First-principles data

Compound	Space group	System	Functional	Remark	Energy of substitution [eV]
CuGa₃Al₂O₈ (copper gallium aluminum oxide)	#44	F_O defect (next to 2 Al and 2 Ga), 1 in 16	DFT-LDA	doubtful: it includes the strain energy of another functional's geometry	1.31